Simulation summary

Compound & System & Functional & Remark & Dopant–vacancy pair binding energy, adjacent Ni vacancy, positive if attractive [eV] \\
\hline
V atom occupying an Ni site in amorphous Ni$_{50}$Ta$_{50}$ & mean over sites & r²SCAN & not checked against measurements; a learned potential made the glass; only 2 sites gave a value; sites were chosen for an easy hop of the host's atom & 0.02 \\
Sn on Ni's site in amorphous Ni50Ta50 & mean over sites & r²SCAN & not checked against measurements; a learned potential made the glass; only 2 sites gave a value; sites were chosen for an easy hop of the host's atom & 0.33 \\
Au atom occupying an Ni site in amorphous Ni$_{55}$W$_{45}$ & mean over sites & RPBE on r²SCAN geometries & not checked against measurements; a learned potential made the glass; only 1 site gave a value; sites were chosen for an easy hop of the host's atom & -0.14 \\